{"formula": "orthorhombic FeGeOSe", "sg": "Pca2₁, No. 29", "xc": "r2SCAN", "principal component of the electric field gradient at the oxygen site [×10²¹ V/m²]": -8.20, "EFG asymmetry (O)": 0.81, "size of the O NMR quadrupolar coupling CQ [MHz]": 5.07, "highest O NQR frequency [MHz]": 1.39, "principal component of the electric field gradient at the selenium site [×10²¹ V/m²]": 9.51, "EFG asymmetry (Se)": 0.25}
{"formula": "orthorhombic SnScSe₃", "sg": "Cmc2₁, No. 36", "xc": "r²SCAN+rVV10", "principal component of the electric field gradient at the scandium site [×10²¹ V/m²]": 0.67, "EFG asymmetry (Sc)": 0.47, "size of the Sc NMR quadrupolar coupling CQ [MHz]": 3.57, "highest Sc NQR frequency [MHz]": 0.748, "principal component of the electric field gradient at the tin site [×10²¹ V/m²]": 2.99, "EFG asymmetry (Sn)": 0.95}
{"formula": "triclinic NbNp₂Na₃N₆", "sg": "P1̄, No. 2", "xc": "r2SCAN", "principal component of the electric field gradient at the niobium site [×10²¹ V/m²]": 7.90, "EFG asymmetry (Nb)": 0.73, "size of the Nb NMR quadrupolar coupling CQ [MHz]": 61.1, "highest Nb NQR frequency [MHz]": 9.73}
{"formula": "Y2Pd3GaSn4", "sg": "P-4m2", "xc": "r2SCAN", "principal component of the electric field gradient at the yttrium site [×10²¹ V/m²]": 5.10, "EFG asymmetry (Y)": 0.07, "principal component of the electric field gradient at the gallium site [×10²¹ V/m²]": -3.02, "EFG asymmetry (Ga)": 0.00, "size of the Ga NMR quadrupolar coupling CQ [MHz]": 12.5, "highest Ga NQR frequency [MHz]": 6.24}
{"formula": "orthorhombic Ag₂NaBr₄", "sg": "Imma, No. 74", "xc": "r²SCAN+rVV10", "principal component of the electric field gradient at the sodium site [×10²¹ V/m²]": -0.50, "EFG asymmetry (Na)": 0.66, "size of the Na NMR quadrupolar coupling CQ [MHz]": 1.26, "highest Na NQR frequency [MHz]": 0.673}
{"formula": "monoclinic HgRbCl₂F", "sg": "P2₁/m, No. 11", "xc": "r²SCAN+rVV10", "principal component of the electric field gradient at the rubidium site [×10²¹ V/m²]": -3.97, "EFG asymmetry (Rb)": 0.90, "size of the Rb NMR quadrupolar coupling CQ [MHz]": 12.8, "highest Rb NQR frequency [MHz]": 7.22, "principal component of the electric field gradient at the fluorine site [×10²¹ V/m²]": 12.5, "EFG asymmetry (F)": 0.10}
{"formula": "hexagonal Cm(OH)₃", "sg": "P6₃/m, No. 176", "xc": "r2SCAN", "principal component of the electric field gradient at the oxygen site [×10²¹ V/m²]": 12.8, "EFG asymmetry (O)": 0.05, "size of the O NMR quadrupolar coupling CQ [MHz]": 7.95, "highest O NQR frequency [MHz]": 2.38, "principal component of the electric field gradient at the hydrogen site [×10²¹ V/m²]": 4.53, "EFG asymmetry (H)": 0.01}
{"formula": "tetragonal Pt₂Nb₅Ti", "sg": "P4̄m2, No. 115", "xc": "r2SCAN", "principal component of the electric field gradient at the titanium site [×10²¹ V/m²]": 0.36, "EFG asymmetry (Ti)": 0.00, "size of the Ti NMR quadrupolar coupling CQ [MHz]": 2.13, "highest Ti NQR frequency [MHz]": 0.456}